Computed values

crystal; system; functional; remark; result
hydroxylated α-Al2O3(0001), with 15.3 bridging OH per nm²; "reaction O-H* + O-Al(iBu)2* → (O)2Al(iBu)* + isobutane (later ligand exchange; following O-H* + Al(iBu)3 → O-Al(iBu)2* + isobutane; the grafted Al is bonded to one O and one OH of the surface), 1.37 nm² cell"; r²SCAN+rVV10; -; "vacuum-referenced highest occupied level of the unreacted slab -5.14 eV; vacuum-referenced LUMO level of the slab prior to the reaction -1.17 eV; surface-normal dipole of the simulation cell at the TS minus that of the surface before reaction (positive outwards) 0.40 e Å"
β-Si3N4(0001) (NH2: 6.0/nm², NH: 6.0/nm²); "reaction Si-N-H* + AlCl3 → Si-N-AlCl2* + HCl (next cycle's ligand exchange; following N-H* + SiCl4 → N-SiCl3* + HCl and then N-SiCl3* + NH3 → N-SiCl2(NH2)* + HCl and then N-SiCl2(NH2)* + NH3 → N-SiCl(NH2)2* + HCl and then N-SiCl(NH2)2* + NH3 → N-Si(NH2)3* + HCl; the grafted Si is bonded to one NH of the surface), slab area 1.50 nm² per cell"; r²SCAN+rVV10; -; "vacuum-referenced highest occupied level of the unreacted slab -4.33 eV; vacuum-referenced LUMO level of the slab prior to the reaction -0.68 eV; surface-normal dipole of the simulation cell at the TS minus that of the surface before reaction (positive outwards) -1.94 e Å"
bare Si0.5Ge0.5(100), with buckled dimers (p(2×2)); etch step XeF2(g) → F (on 1 Si) + XeF (on 1 Ge) (XeF2 breaking its Xe-F bond), 1.22 nm² cell; r²SCAN+rVV10; "its k-points omit Γ, so the gap may be too wide; one random arrangement of the alloy"; "vacuum-aligned HOMO level of the starting slab -5.29 eV; E_LUMO − E_vac of the slab before reaction -4.72 eV"
Ge(100)-(2×1), with one H on each dimer atom; "etch step (*Ge)GeF3 → *GeF + GeF2(g) (GeF2 leaving; once the site has reacted with 2 HF), 1.28 nm² cell"; r²SCAN+rVV10; "its k-points omit Γ, so the gap may be too wide; may include the relief of strain in an etched pit"; "highest occupied energy level of the slab relative to vacuum after the reaction step and removal of any gaseous product -5.10 eV; lowest unoccupied energy level of the slab relative to vacuum after the reaction step and removal of any gaseous product -3.57 eV"
α-cristobalite SiO2(101) slab with 4.9 single Si–OH groups per square nanometer of surface; "reaction Ge-O-H* + LaCp3 → Ge-O-La(C5H5)2* + CpH (next cycle's ligand exchange; following O-H* + GeCl4 → O-GeCl3* + HCl and then O-GeCl3* + H2O → O-GeCl2(OH)* + HCl and then O-GeCl2(OH)* + H2O → O-GeCl(OH)2* + HCl and then O-GeCl(OH)2* + H2O → O-Ge(OH)3* + HCl; the grafted Ge is bonded to one O of the surface), slab area 1.63 nm² per cell"; r²SCAN+rVV10; -; "vacuum-referenced highest occupied level of the unreacted slab -8.07 eV; vacuum-referenced LUMO level of the slab prior to the reaction -1.61 eV; surface-normal dipole of the simulation cell at the TS minus that of the surface before reaction (positive outwards) 0.63 e Å"
clean (111) face of In2O3 in the bixbyite structure; etch step SF4(g) → F (on 2 In) + SF3 (on 1 O) (SF4 breaking its S-F bond), supercell cross-section 1.78 nm²; r²SCAN+rVV10; -; "vacuum-aligned HOMO level of the starting slab -6.52 eV; E_LUMO − E_vac of the slab before reaction -5.13 eV; change in outward dipole moment per cell from the initial surface to the adsorbed products -0.38 e Å"
a-Si2N2O (1.7 NH2 nm⁻², 3.4 OH nm⁻², 3.4 NH nm⁻²); "etch step (*O)SiF3 + HCl(g) → *OH + SiClF3(g) (HCl breaking the last Si-O back bond; once the site has reacted with 2 HF; the site also has a dative bond to *NH2), at the Si initially bonded to F at 1.64, 1.64 and 1.67 Å, N at 1.75 Å and O at 1.77 Å, breaking its 1.77 Å bond, 1.18 nm² cell"; r²SCAN+rVV10; "its edge-sharing tetrahedra may be unusually reactive; one patch of a glass that a learned potential made; one site of one small amorphous model; the reference surface relaxed to a lower form; the surface is metastable, as it has a lower form"; "highest occupied energy level of the slab relative to vacuum after the reaction step and removal of any gaseous product -5.26 eV; lowest unoccupied energy level of the slab relative to vacuum after the reaction step and removal of any gaseous product -0.99 eV; outward surface dipole change per cell from before to after the step, with any gas-phase product removed 0.55 e Å"
fluorinated anatase TiO2(101), with 5.2 terminal F and 5.2 bridging F per nm²; etch step *TiF + HF(g) → *TiF-F + H (on 1 O), where F is shared with Ti (HF splitting its H-F bond), at a site with one Ti that starts bonded to O at 1.86, O at 1.93, O at 1.93, O at 1.96, O at 2.00 and F at 1.98 Å, 1.16 nm² cell; r²SCAN+rVV10; -; "vacuum-aligned HOMO level of the starting slab -9.69 eV; E_LUMO − E_vac of the slab before reaction -6.76 eV; out-of-plane dipole change per cell at the transition state (relative to the surface before reaction, positive outwards) -0.02 e Å"